DFT results

Q: What does r2SCAN give for DyRhSb (space group Pnma)?
A: The density is 10.18 g/cm³, the energy above competing phases is -54 meV/atom and the states at Fermi level is 0.46 per eV per atom.

Task: estimate the r2SCAN result for La₃IrGe₂ (space group Pnma).
Answer: density 7.80 g/cm³, energy above competing phases -9 meV/atom, cohesive energy 5.39 eV/atom and states at Fermi level 0.20 per eV per atom

Task: estimate the r2SCAN result for La4Ag3Ga (space group P4/mmm).
Answer: density 7.15 g/cm³, energy above competing phases 18 meV/atom, cohesive energy 3.75 eV/atom and states at Fermi level 0.70 per eV per atom

Task: estimate the r2SCAN+rVV10 result for Sc3TiN4 (space group R-3m).
Answer: density 4.61 g/cm³, energy above competing phases 4 meV/atom, cohesive energy 6.79 eV/atom and states at Fermi level 0.17 per eV per atom

Task: estimate the r2SCAN+rVV10 result for ZrAsTe (space group Immm).
Answer: density 6.84 g/cm³, energy above competing phases -12 meV/atom, cohesive energy 4.87 eV/atom and states at Fermi level 0.11 per eV per atom

Task: estimate the r2SCAN+rVV10 result for SnSi₂O₆ (space group C2/c).
Answer: density 4.17 g/cm³, energy above competing phases 50 meV/atom and cohesive energy 5.96 eV/atom

Q: What does r2SCAN+rVV10 give for Pr3TaO4I6 (space group P63/m)?
A: The density is 6.13 g/cm³ and the energy above competing phases is 41 meV/atom.

Q: What does r2SCAN+rVV10 give for C₃S₂ (space group Cmce)?
A: The density is 1.63 g/cm³, the energy above competing phases is 658 meV/atom and the cohesive energy is 5.19 eV/atom.

Task: estimate the r2SCAN0 result for Sr₇CrSn₈F₄₈ (space group I4/mmm).
Answer: density 3.26 g/cm³ and energy above competing phases 28 meV/atom

Task: estimate the r2SCAN result for AuHg (space group Pm-3m).
Answer: density 16.81 g/cm³, energy above competing phases 138 meV/atom, cohesive energy 1.83 eV/atom and states at Fermi level 0.35 per eV per atom

Task: estimate the r2SCAN result for TaRu7 (space group P-6m2).
Answer: density 13.16 g/cm³, energy above competing phases 39 meV/atom, cohesive energy 6.60 eV/atom and states at Fermi level 1.02 per eV per atom

Task: estimate the r2SCAN result for beta-NiZn (space group Pm3̄m).
Answer: density 8.90 g/cm³, energy above competing phases 11 meV/atom, cohesive energy 3.30 eV/atom and states at Fermi level 0.39 per eV per atom

Q: What does r2SCAN give for Y₂Pd₂Ge₃ (space group Cmcm)?
A: The density is 7.55 g/cm³, the energy above competing phases is 4 meV/atom, the cohesive energy is 4.92 eV/atom and the states at Fermi level is 0.44 per eV per atom.

Q: What does r2SCAN give for Sr₂Pt₄SbAs₂ (space group I4̄m2)?
A: The density is 10.30 g/cm³, the energy above competing phases is 54 meV/atom, the cohesive energy is 4.70 eV/atom and the states at Fermi level is 0.51 per eV per atom.

Task: estimate the r2SCAN result for Cs2CaCl4 (space group I4/mmm).
Answer: density 2.97 g/cm³, energy above competing phases 0 meV/atom and cohesive energy 3.76 eV/atom

Q: What does r2SCAN give for Na₂CdCl₄ (space group Pbam)?
A: The density is 3.02 g/cm³, the energy above competing phases is 5 meV/atom and the cohesive energy is 2.99 eV/atom.

Task: estimate the SCAN result for orthorhombic LaInO3 (space group Pnma).
Answer: density 7.17 g/cm³

Task: estimate the rev-vdW-DF2 result for Pt₁₁TiS₂₄ (space group R3̄).
Answer: density 7.34 g/cm³ and energy above competing phases 22 meV/atom

Task: estimate the r2SCAN+rVV10 result for La3N2Cl3 (space group Cmcm).
Answer: density 5.13 g/cm³, energy above competing phases 39 meV/atom and cohesive energy 5.58 eV/atom

Q: What does r2SCAN+rVV10 give for LiGeSbSe3 (space group P21/c)?
A: The density is 5.17 g/cm³, the energy above competing phases is 38 meV/atom and the cohesive energy is 3.30 eV/atom.

Q: What does r2SCAN give for Y5PdSe4 (space group C2/m)?
A: The density is 5.94 g/cm³, the energy above competing phases is 16 meV/atom, the cohesive energy is 5.28 eV/atom and the states at Fermi level is 0.50 per eV per atom.

Q: What does r2SCAN give for Ge₁₅VTe₈Se₈ (space group P1)?
A: The density is 5.66 g/cm³, the energy above competing phases is 88 meV/atom and the cohesive energy is 3.28 eV/atom.

Task: estimate the r2SCAN result for A-site-ordered perovskite YCu₃V₄O₁₂.
Answer: density 5.79 g/cm³, energy above competing phases 59 meV/atom, cohesive energy 5.71 eV/atom and states at Fermi level 0.32 per eV per atom

Q: What does r2SCAN+rVV10 give for Ca₂ZnN₂ (space group I4/mmm)?
A: The density is 3.65 g/cm³, the energy above competing phases is -113 meV/atom and the cohesive energy is 4.05 eV/atom.

Task: estimate the r2SCAN result for Hg₂CdSe₃ (space group Cc).
Answer: density 7.10 g/cm³, energy above competing phases 8 meV/atom, cohesive energy 2.02 eV/atom and states at Fermi level 0.00 per eV per atom

Task: estimate the r2SCAN+D4 result for CuAlP₂S₆ (space group R3).
Answer: density 2.88 g/cm³ and energy above competing phases 3 meV/atom

Task: estimate the r2SCAN result for Mn₄GeP (space group Pnma).
Answer: density 6.44 g/cm³, energy above competing phases 2 meV/atom, cohesive energy 3.75 eV/atom and states at Fermi level 0.31 per eV per atom

Task: estimate the r2SCAN+rVV10 result for Ga2SiI8 (space group C2/m).
Answer: density 4.40 g/cm³, energy above competing phases 91 meV/atom and cohesive energy 2.45 eV/atom

Q: What does r2SCAN give for La₂Co₂Ag (space group Cmmm)?
A: The density is 7.36 g/cm³, the energy above competing phases is 49 meV/atom, the cohesive energy is 4.12 eV/atom and the states at Fermi level is 0.54 per eV per atom.

Task: estimate the r2SCAN result for ThCu2Al3 (space group P6/mmm).
Answer: density 7.11 g/cm³, energy above competing phases -8 meV/atom, cohesive energy 4.54 eV/atom and states at Fermi level 0.35 per eV per atom

Q: What does r2SCAN give for Sr₂Pd (space group Pnma)?
A: The density is 4.77 g/cm³, the energy above competing phases is 51 meV/atom, the cohesive energy is 2.97 eV/atom and the states at Fermi level is 0.38 per eV per atom.

Q: What does r2SCAN give for Ra₂Ru₃O₈ (space group C2/m)?
A: The density is 7.26 g/cm³, the energy above competing phases is 82 meV/atom and the cohesive energy is 5.14 eV/atom.